DFT-HSE06 predicts that the complex formed by a B-on-C substitution and a B-on-C substitution in 3C-silicon carbide (3C polytype, charge +1, spin 1/2, about Cs symmetry, nucleus: C with 4 Si at 1.85 to 1.89 Å, 3.01 Å from the atom with the most spin) (remark: probably depends on the cell's size) has a smallest-magnitude principal component of the carbon-13 HFC tensor of 1.25 MHz, an intermediate-magnitude principal value of the ¹³C hyperfine tensor of 1.76 MHz, a ¹³C hyperfine tensor eigenvalue with the largest absolute value of 12.9 MHz and a core-polarization correction to the ¹³C Fermi-contact hyperfine coupling of -4.63 MHz.
DFT-HSE06 predicts that Be on C's site next to a vacancy of C in C (space group Fd-3m) (charge -3, spin 1/2, about Cs symmetry, nucleus: C with 3 C at 1.51 to 1.53 Å and 1 Be at 1.78 Å, 2.96 Å from the atom with the most spin, mean of 2 alike) has a smallest-magnitude principal component of the carbon-13 HFC tensor of 34.4 MHz, an intermediate-magnitude principal value of the ¹³C hyperfine tensor of 35.0 MHz, a ¹³C hyperfine tensor eigenvalue with the largest absolute value of 56.0 MHz and a core-polarization correction to the ¹³C Fermi-contact hyperfine coupling of -7.59 MHz.